{"compound": "4H-SiC (P63mc) with O on 2.78% of the C sites (1.3×10²¹ cm⁻³)", "system": "periodic array of neutral dopants, site beside 4 Si (quasi-cubic), at the undoped r2SCAN lattice, third-lowest competing form, site symmetry 3m", "method": "r2SCAN meta-GGA", "remark": "not checked against measurements", "energy relative to the preferred form with site symmetry m [eV]": 0.28, "mean nearest-neighbor distance of O [Å]": 2.001, "shortest nearest-neighbor distance of O [Å]": 1.908, "longest nearest-neighbor distance of O [Å]": 2.032, "displacement of O from the lattice site [Å]": 0.07}
{"compound": "ZnO (P63mc) with Ce on 2.78% of the Zn sites (1.2×10²¹ cm⁻³)", "system": "periodic array of neutral dopants, at the undoped r2SCAN lattice, second-lowest competing form, site symmetry 3m", "method": "r2SCAN meta-GGA", "remark": "not checked against measurements", "energy relative to the preferred form with site symmetry m [eV]": 0.20, "mean nearest-neighbor distance of Ce [Å]": 2.205, "shortest nearest-neighbor distance of Ce [Å]": 2.193, "longest nearest-neighbor distance of Ce [Å]": 2.242, "displacement of Ce from the lattice site [Å]": 0.07, "magnetic moment per dopant [μB]": 0.87}